Task: estimate the r2SCAN result for AcZnAl₃ (I4mm, No. 107).
Answer: interband ε2 averaged over 800–2500 nm 41